DFT results

Calculations on O2 occupying one Se site in an unsupported 1T-phase PtSe2 monolayer with r2SCAN+rVV10 (remark: the same atoms are lower as another defect; such values missed their lab check) yield a transition level above valence band (0/-1) of 1.86 eV, a transition level below conduction band (0/-1) of -0.28 eV and a transition level relative to the vacuum level (0/-1) of -4.09 eV.

Calculations on Ta_i in 4H-SiC (most stable geometry for each charge state) with r²SCAN (remark: not checked against measurements) yield a transition level above valence band (+3/+2) of 0.64 eV, a pressure coefficient of the transition level's height above the valence band (+3/+2) of -1 meV/GPa and a pressure coefficient of the transition level's depth below the conduction band (+3/+2) of 3 meV/GPa.

With HSE06, we obtain for C_i in t-HfO2 (remark: a lower state may be missing; the host's gap may be too narrow; this method missed its lab check) a transition level above valence band (+4/+2) of 3.64 eV, a transition level below conduction band (+4/+2) of 2.68 eV, a transition level above valence band (+2/0) of 4.07 eV and a transition level below conduction band (+2/0) of 2.24 eV.

Calculations on N_i in cubic ZnTe with HSE06 (remark: a lower state may be missing; spin-orbit coupling matters here, and is left out; a charge may not be stable; this method missed its lab check) yield a transition level above valence band (-1/-3) of 2.11 eV and a transition level below conduction band (-1/-3) of 0.21 eV.

Calculations on Al_i in 3R-MoS2 with DD-RSH-CAM (remark: a lower state may be missing; a less sure level; this method missed its lab check) yield a transition level above valence band (+2/+1) of 0.46 eV and a transition level below conduction band (+2/+1) of 0.92 eV.

With DD-RSH-CAM, we obtain for Si_N in hexagonal BN (remark: a charge may not be stable; this method missed its lab check) a transition level above valence band (-1/-2) of 6.46 eV and a transition level below conduction band (-1/-2) of 0.27 eV.

Calculations on adsorbed Al atom (Al_ad) on free-standing monolayer 1T-ZrS2 with rev-vdW-DF2 (remark: a shallow level, mostly set by the cell's size; depends on the cell's size; such values missed their lab check) yield a transition level above valence band (+1/0) of 0.94 eV, a transition level below conduction band (+1/0) of 0.20 eV and a transition level relative to the vacuum level (+1/0) of -5.66 eV.

Calculations on the Ge_Si-V_Si associate in Si-I (net spin moment: 0 μB for charge +2, 1 μB for charge +1) with DD-r2SCAN yield a transition level above valence band (+2/+1) of 0.03 eV and a transition level below conduction band (+2/+1) of 1.12 eV.

Calculations on C_O in ordered Hf0.5Zr0.5O2 in Pc (ordered phase of the alloy, minimum-energy defect configuration at each q) with HSE06 (remark: not checked against measurements) yield a transition level above valence band (+3/+2) of 2.94 eV, a pressure coefficient of the transition level's height above the valence band (+3/+2) of -15 meV/GPa and a pressure coefficient of the transition level's depth below the conduction band (+3/+2) of 26 meV/GPa.

Calculations on P on Se's site in free-standing monolayer 1T-SnSe2 with dielectric-dependent range-separated hybrid r2SCAN (remark: one charge is never the lowest in HSE06 (negative U); such values missed their lab check) yield a transition level above valence band (0/-1) of 1.27 eV, a transition level below conduction band (0/-1) of 1.10 eV and a transition level relative to the vacuum level (0/-1) of -5.78 eV.

With r2SCAN with HSE06 band edges, we obtain for W_Ti in rutile TiO2 (remark: spin-orbit coupling matters here, and is left out; less sure for a partly filled d or f shell; the host's gap is unsure) a transition level above valence band (+2/0) of 2.89 eV and a transition level below conduction band (+2/0) of 0.49 eV.

With DD-r2SCAN, we obtain for Ir_i in wurtzite GaN (μ_tot(q = +3) = 0 μB, μ_tot(q = +2) = 1 μB, q = +2 in a metastable atomic configuration) (remark: one charge is never the lowest (negative U)) a transition level above valence band (+3/+2) of 1.82 eV and a transition level below conduction band (+3/+2) of 1.87 eV.

With r2SCAN with HSE06 band edges, we obtain for F_i in monoclinic ZrO2 in P21/c (remark: a lower state may be missing; the guest may have taken a host atom's site; the host's gap may be too narrow; the carriers probably lie mostly on the host's atoms) a transition level above valence band (+3/+1) of 0.70 eV, a transition level below conduction band (+3/+1) of 4.51 eV, a transition level above valence band (+1/-1) of 1.74 eV and a transition level below conduction band (+1/-1) of 3.47 eV.

Calculations on a single-atom Au adsorbate on the Se face of unsupported Janus 2H WSSe monolayer with r2SCAN+rVV10 + SOC (remark: such values missed their lab check) yield a transition level above valence band (+1/0) of -0.24 eV, a transition level below conduction band (+1/0) of 1.82 eV, a transition level relative to the vacuum level (+1/0) of -5.67 eV, a transition level above valence band (0/-1) of 1.19 eV, a transition level below conduction band (0/-1) of 0.39 eV and a transition level relative to the vacuum level (0/-1) of -4.24 eV.

Calculations on Ti_Ce in ceria (CeO2) in Fm-3m with G0W0 from r2SCAN + r2SCAN relaxation energies (remark: less sure for a partly filled d or f shell; r2SCAN misplaces the host's 4f levels; the host's gap may be too narrow; not converged with the cell's size; not checked against measurements) yield a transition level above valence band (+3/+2) of 0.71 eV.

With HSE06, we obtain for the B_C-Si_C associate in cubic diamond (C) (most stable geometry for each charge state) (remark: the pair may not be bound) a transition level above valence band (0/-1) of 1.52 eV, a pressure coefficient of the transition level's height above the valence band (0/-1) of 2 meV/GPa and a pressure coefficient of the transition level's depth below the conduction band (0/-1) of 3 meV/GPa.

Calculations on Al_i in 2H-MoSe2 in P63/mmc with DD-RSH-CAM (remark: a lower state may be missing; this method missed its lab check) yield a transition level above valence band (+2/+1) of 0.34 eV and a transition level below conduction band (+2/+1) of 1.05 eV.

Calculations on Au_i in alpha-quartz SiO2 in P3221 (net spin moment: 0 μB for charge +1, 1 μB for charge 0) with HISS (remark: one charge is never the lowest (negative U); this method missed its lab check) yield a transition level above valence band (+1/0) of 6.05 eV and a transition level below conduction band (+1/0) of 2.92 eV.

Calculations on interstitial O in amorphous In-Ga-Zn oxide (In:Ga:Zn = 1:3:6) (at a site where it rests at charge 0 as a peroxide ion, with O bonded to Ga at 1.92 Å, Zn at 2.02 Å, and O bonded to Zn at 2.05 Å, Zn at 2.06 Å, In at 2.65 Å) with HSE06 (remark: a learned potential made the glass; not checked against measurements, and a related check on crystals missed; one site in one model) yield a transition level above valence band (0/-2) of 1.39 eV.

Calculations on V replacing W in isolated single-layer 2H-WTe2 with dielectric-dependent range-separated hybrid r2SCAN (remark: depends on the cell's size; such values missed their lab check) yield a transition level above valence band (+1/0) of 0.10 eV, a transition level below conduction band (+1/0) of 1.80 eV and a transition level relative to the vacuum level (+1/0) of -5.10 eV.

With r2SCAN with HSE06 band edges, we obtain for N_Ge in ordered Ge0.25Si0.75 in P-4m2 (ordered alloy) (remark: a charge may not be stable; this method missed its lab check) a transition level above valence band (0/-1) of 0.82 eV and a transition level below conduction band (0/-1) of 0.10 eV.

With DD-RSH-CAM, we obtain for P_i in B-Nb2O5 in C2/c (remark: a lower state may be missing; this method missed its lab check) a transition level above valence band (+4/+2) of 4.38 eV, a transition level below conduction band (+4/+2) of 0.59 eV, a transition level above valence band (+2/+1) of 4.39 eV and a transition level below conduction band (+2/+1) of 0.58 eV.

With G0W0 from r2SCAN + r2SCAN relaxation energies, we obtain for Cu_Al in alpha-AlF3 (remark: less sure for a partly filled d or f shell; an unsure finite-size correction; the host's gap may be too narrow; a doubtful quasiparticle; not converged with the cell's size; not checked against measurements) a transition level above valence band (-1/-2) of 12.12 eV.

With HSE06, we obtain for interstitial O in amorphous InGaZnO4 of low density (4.75 g/cm³) (at a site where it rests at charge 0 as a peroxide ion, with O bonded to Ga at 1.90 Å, Ga at 1.95 Å, and O bonded to Zn at 2.07 Å, In at 2.33 Å) (remark: a learned potential made the glass; not checked against measurements, and a related check on crystals missed; one site in one model) a transition level above valence band (0/-2) of 1.65 eV.